First-principles data

Fe$_{4}$GeSi$_{3}$ (space group R3) was studied in PET-OMat-S (machine-learned potential), where its E$_{form}$ equals -0.38 eV per atom.

Within GGA-PBE, SiZrCN (space group P4/mmm) is found to have an E$_{form}$ of -0.35 eV per atom.